[DFT-HSE06] rutile TiO2, As on the O site (remark: this charge state isn't settled): distance between As and its nearest neighbor O in the +5 charge state = 1.74 Å, off-center displacement of As (charge state +5) = 1.46 Å, distance between As and its nearest neighbor Ti in the -1 charge state = 2.39 Å, off-center displacement of As (charge state -1) = 0.63 Å
[DFT-HSE06] ceria (CeO2), As on the Ce site (remark: this charge state isn't settled): distance between As and its nearest neighbor O in the +1 charge state = 1.72 Å, off-center displacement of As (charge state +1) = 0.00 Å, distance between As and its nearest neighbor O in the 0 charge state = 1.72 Å, off-center displacement of As (charge state 0) = 0.00 Å, distance between As and its nearest neighbor O in the -1 charge state = 1.95 Å, off-center displacement of As (charge state -1) = 0.58 Å
[DD-RSH-CAM] MgAl2O4 spinel [Fd-3m], As on O's site: distance between As and its nearest neighbor O in the +3 charge state = 1.89 Å, off-center displacement of As (charge state +3) = 1.07 Å, distance between As and its nearest neighbor Mg in the +1 charge state = 2.40 Å, off-center displacement of As (charge state +1) = 0.65 Å, distance between As and its nearest neighbor Al in the 0 charge state = 2.34 Å, off-center displacement of As (charge state 0) = 0.54 Å
[DD-RSH-CAM] monoclinic ZrO2, As on the Zr site: distance between As and its nearest neighbor O in the +1 charge state = 1.74 Å, off-center displacement of As (charge state +1) = 0.24 Å, distance between As and its nearest neighbor O in the -1 charge state = 1.79 Å, off-center displacement of As (charge state -1) = 0.45 Å
[DFT-r2SCAN] MgO [Fm-3m], As on Mg's site: distance between As and its nearest neighbor O in the -3 charge state = 1.92 Å, off-center displacement of As (charge state -3) = 1.03 Å
[DD-RSH-CAM] HfZrO4 [P-1], As on the O site, ordered alloy, host site 2i (neighbors: 1 × Hf, 2 × Zr, 1 × O, ⟨d⟩ = 2.20 Å): distance between As and its nearest neighbor O in the +5 charge state = 1.75 Å, off-center displacement of As (charge state +5) = 1.98 Å, distance between As and its nearest neighbor O in the +3 charge state = 1.79 Å, off-center displacement of As (charge state +3) = 1.41 Å, distance between As and its nearest neighbor O in the +1 charge state = 1.93 Å, off-center displacement of As (charge state +1) = 1.43 Å
[DD-RSH-CAM] B-Ta2O5, As interstitial (remark: this charge state isn't settled): distance between As and its nearest neighbor O in the +5 charge state = 1.78 Å, distance between As and its nearest neighbor O in the +3 charge state = 1.79 Å, distance between As and its nearest neighbor O in the -1 charge state = 2.00 Å, distance between As and its nearest neighbor O in the -2 charge state = 2.00 Å
[DD-RSH-CAM] alpha-Ga2O3 [R-3c], interstitial As (remark: the guest may have taken a host atom's site): distance between As and its nearest neighbor O in the +5 charge state = 1.77 Å
[DFT-r2SCAN] α-quartz SiO2 [P3221], As interstitial: distance between As and its nearest neighbor O in the +3 charge state = 1.71 Å, distance between As and its nearest neighbor O in the +2 charge state = 2.12 Å, distance between As and its nearest neighbor O in the 0 charge state = 1.84 Å, distance between As and its nearest neighbor O in the -1 charge state = 1.93 Å, distance between As and its nearest neighbor Si in the -2 charge state = 2.30 Å, distance between As and its nearest neighbor Si in the -3 charge state = 2.39 Å
[DD-RSH-CAM] bixbyite In2O3 [Ia-3], As on the In site, substitutional site 8a, coordination number 6 with O ligands, mean bond length at the site 2.18 Å (remark: this charge state isn't settled): distance between As and its nearest neighbor O in the +2 charge state = 1.86 Å, off-center displacement of As (charge state +2) = 0.00 Å
[DD-RSH-CAM] tetragonal BaTiO3, As on the Ti site (remark: the perfect host is probably unstable at 0 K): distance between As and its nearest neighbor O in the +1 charge state = 1.74 Å, off-center displacement of As (charge state +1) = 0.13 Å, distance between As and its nearest neighbor O in the -1 charge state = 1.79 Å, off-center displacement of As (charge state -1) = 0.30 Å
[DFT-r2SCAN] rutile GeO2 [P42/mnm], As interstitial (remark: the guest may have taken a host atom's site): distance between As and its nearest neighbor O in the +5 charge state = 1.76 Å